Task: estimate the hybrid DFT (HSE06) result for the OsNa2O4 (11-20) surface [P-62m] (terminated by 2 Na, with 2 O beneath, from the bulk band edges).
Answer: electron affinity 2.65 eV

Q: What does r²SCAN with HSE06 band edges give for antisite beryllium on the silicon sublattice (Be_Si) in chalcopyrite BeSiAs2 [I-42d] (Δμ at the growth limit of lowest defect ΔHf) (remark: further charges may be stable)?
A: The formation energy with Fermi level in mid gap is 0.28 eV.